DFT results

DFT-r2SCAN gives HfRuPtSi2 in I-4m2 a bulk resistivity × MFP, basal plane of 16.76 10⁻¹⁶ Ω m², a c-axis resistivity–mean free path product of 9.711 10⁻¹⁶ Ω m², an isotropic Poisson ratio (VRH) of 0.301, a longitudinal sound velocity v_l (polycrystalline) of 5.479 km/s, a polycrystalline transverse sound velocity of 2.921 km/s and a θ_D from elastic constants of 390.7 K.
DFT-r2SCAN predicts that γ-TiCu in P4/nmm (under 6 GPa pressure) has a bulk resistivity × MFP, basal plane of 9.336 10⁻¹⁶ Ω m² and a c-axis resistivity–mean free path product of 15.05 10⁻¹⁶ Ω m².
DFT-r2SCAN gives Nb2CSi in P-6m2 (on the lattice of W2CSi) a bulk resistivity × MFP, basal plane of 12.68 10⁻¹⁶ Ω m² and a c-axis resistivity–mean free path product of 20.88 10⁻¹⁶ Ω m².
DFT-PBEsol predicts that hcp Sc (uniaxial strain ∥ [0001]: -3%) has a bulk resistivity × MFP, basal plane of 13.44 10⁻¹⁶ Ω m², a c-axis resistivity–mean free path product of 4.903 10⁻¹⁶ Ω m², an E(ε) − E(0) of 6.489 meV/atom and a σ (uniaxial, tension positive) of -3.031 GPa.